crystal & symmetry & functional & imaginary dielectric function ε2 (interband only) at 0.5 eV & imaginary dielectric function ε2 (interband only) at 0.75 eV & imaginary dielectric function ε2 (interband only) at 1 eV & imaginary dielectric function ε2 (interband only) at 1.25 eV & imaginary dielectric function ε2 (interband only) at 1.5 eV & imaginary dielectric function ε2 (interband only) at 2 eV \\
\hline
V3MoCr2 & P4/mmm & r²SCAN & 84 & 38 & 30 & 25 & 29 & 31 \\